Simulation summary

According to DD-PBE0 on HSE06 geometries, the titanium–zirconium complex (Ti(Al)–Zr(Al)) in wurtzite AlN (P6_3mc, #186) (charge +1, spin 1/2, about Cs symmetry, nucleus: Al with 4 N at 1.87 to 1.90 Å, 2.96 Å from the atom with the most spin, mean of 2 alike) has a ²⁷Al quadrupolar coupling constant of 3.76 MHz and a Voronoi spin population of the atom of 0.002 electrons.

At the HSE level, molybdenum on the aluminum site (Mo(Al)) in corundum (Al2O3) (charge 0, spin 3/2, about C3 symmetry, nucleus: Al with 6 O at 1.82 to 1.99 Å, 3.27 Å from the atom with the most spin, mean of 3 alike) (remark: the sign means little, as η is near 1) shows a ²⁷Al quadrupolar coupling constant of -2.96 MHz and a quadrupolar asymmetry parameter η_Q of 0.95.